DFT results

formula  space group  theory  minimum vertical separation between the two lowest conduction bands near the CBM (HSE06, up to 5 eV) [eV]
Ca3CrN4  Pmn2_1, No. 31  HSE06  0.02